Q: What does r²SCAN+rVV10 give for one Y atom on free-standing monolayer 1H-MoSe2 with a vacancy of one Mo and three of its Se neighbours (cut from the upper face) (at the transition state for passing through)?
A: The E_def(sheet) is 1.78 eV.

Task: estimate the r²SCAN+rVV10 result for one Cd atom on free-standing monolayer 1T-PtSe2 with one Pt vacancy (at the transition state for passing through).
Answer: E_def(sheet) 1.26 eV

Q: What does r²SCAN+rVV10 give for one Cl atom on free-standing pristine monolayer 1H-WSe2 (at the transition state for passing through) (remark: bonds of the sheet break open; new bonds form within the sheet)?
A: The sheet distortion energy ΔE_dist is 6.67 eV and the net spin moment is 1 Bohr magnetons.